Simulation summary

formula	space group	system	functional	remark	result
AlMe2(OiPr) adsorbed on bare GaN(10-10)	-	intact molecule, surface coverage 1.01 nm^-2	HSE06-D3//r²SCAN+rVV10	not checked against measurements; counts from the monomer, though the vapour can be largely dimers; at best metastable, as a reacted form is lower in r2SCAN+rVV10	adsorption energy, defined as E(adsorbate/surface) − E(surface) − E(free adsorbate) -3.71 eV
MgO	Fm-3m	Na on Mg's site, charge 0, spin 1/2, about Cs symmetry, nucleus: Na with 6 O at 2.17 to 2.23 Å, part of the defect, 2.23 Å from the atom with the most spin	DD-PBE0 on HSE06 geometries	HSE06, which gave the structure, may spread the hole too far; its structure isn't quite that of the measured centre; the isotropic part lacks core polarization	²³Na isotropic hyperfine coupling constant -17.3 MHz; anisotropic ²³Na hyperfine constant b (A∥ = a + 2b) 4.73 MHz
the second transition state in the aqueous cleavage of the Si-O bond of Si(OSi(OH)3)2(OH)-OSi(OH)3 (a cluster model of SiO2) by H3PO4	-	3 further explicit waters, etchant at 1 mol/L, associative path; at this point: H transfer	B3LYP-D4/C-PCM	-	Si-O bond distance (bond to the leaving group) 1.843 Å; magnitude of the imaginary wavenumber 535 cm-1
a-In-Ga-O (cation ratio In:Ga = 3:1)	-	In atom (bonded to 5 O; 2.70 Å from the defect) at an O vacancy (charge 0; the missing O was bonded to 3 In and 1 Ga; nearest metals In at 1.8 Å, In at 2.0 Å, Ga at 2.1 Å, In at 2.7 Å and Ga at 3.7 Å)	r²SCAN	such values missed their lab check, which had only other elements; a learned potential made the glass; it may ionize in a larger cell; the sign means little, as η is near 1	¹¹⁵In quadrupolar coupling constant C_Q -217 MHz; η (EFG) 0.90
amorphous phase of In-Ga-Zn-O with 5:1:3 cation stoichiometry	-	In atom (bonded to 6 O; 3.48 Å from the defect) at an O vacancy holding one H (charge +1; as H on metal; the missing O was bonded to 1 In, 1 Ga and 1 Zn; nearest metals Ga at 1.7 Å, Zn at 1.8 Å, In at 2.3 Å, Zn at 3.4 Å and In at 3.5 Å)	r²SCAN	not checked against measurements; a learned potential made the glass; without the cell's charged background, about 0.2 eV higher per unit of positive charge; with the core hole its sign may differ	In 1s XPS binding energy shift (initial-state approximation) referenced to the mean of all In sites in the defect-free film -0.24 eV; In 1s binding energy shift in the initial-state approximation, relative to the same atom without the defect 0.01 eV
amorphous phase of In-Ga-Zn-O with 10:1:1 cation stoichiometry	-	In atom (bonded to 5 O at 2.06 to 2.31 Å), defect-free, melt-quenched sample 7	r²SCAN with semicore states	such values missed their lab check, which had only other elements; a learned potential made the glass; the sign means little, as η is near 1	¹¹⁵In quadrupolar coupling constant C_Q 134 MHz
a-SiO2 surface at a coverage of 4.1 OH/nm²	-	band of the Si-O stretch of O bonded to Hf and Si (the lower in wavenumber of 2 such; one mode per cell) at the reacting site after the step (O)2Hf(NEtMe)2* + H2O → (O)2Hf(NEtMe)(OH)* + HNEtMe (earlier: Hf(NEtMe)4 binds at O-H and loses NEtMe as HNEtMe, then the grafted group loses NEtMe as HNEtMe to another O-H), 1.5 nm² surface cell	r²SCAN+rVV10	one small patch, and a learned potential made the glass; the product may have lower forms	avg. bond length (stretching bonds) 1.603 Å; Cartesian IFC between the bonded atoms in the bond direction 27.5 eV/Å²
Mg/W co-substituted wurtzite GaN with cation-site fractions of 25% Mg and 8.33% W	-	stress-free, single Ga32Mg12W4N48 special quasirandom structure, collective polarization reversal through the hexagonal-BN-like intermediate	DFT-LDA	not checked against measurements	ferroelectric switching barrier 241.5 meV per formula unit; energy of the polarization-reversed state with respect to the starting state, for a fixed dopant arrangement 18.0 meV per formula unit
bcc Mo Σ19 (116)[1-10] symmetric tilt grain boundary containing Rh	-	most favorable interstitial site, 1 solute per 0.61 nm² of boundary	r²SCAN	this method missed its lab check	dopant or impurity segregation energy, bulk Mo substitutional site as zero (negative if trapped) -1.62 eV
a 4-atom Re cluster on monolayer MoS2	-	lowest form found, unreacted with the surface	GGA-PBEsol	the same calculation in r2SCAN+rVV10 missed its lab check; rests on an intact structure that is metastable against reacting with the surface	energy per atom above the bulk-metal reference 3.41 eV; E_b = (E_slab + n E_atom − E_cluster/slab)/n 5.37 eV
beta-gallia	C2/m, no. 12	pair made of a calcium substitutional on gallium and a vacancy on the oxygen sublattice, mean bond lengths 1.84 Å to the 4 O neighbours of the Ga site and 1.91 Å to the 3 Ga neighbours of the O site, net magnetization 1 μB at charge +2 and 0 μB at charge +1, metastable configuration of charge +1	r²SCAN	one charge would lose its carrier to a band; from an extrapolated curve; such barriers missed their lab check, and real ones can be far lower	E_b (Marcus), electron capture, q = +2 1.20 eV
oxygen vacancy (V_O) close to the interface of arsenic-terminated In0.5Ga0.5As(001) with Al2O3	-	depth 1.8 Å into a-Al2O3 above interface 1, the upper In0.5Ga0.5As(001) face with As termination	HSE	one site in one model; one charge is only metastable; the carrier is trapped on other atoms nearby; this method missed its lab check	(+1/0) charge transition level above the VBM of In0.5Ga0.5As -0.30 eV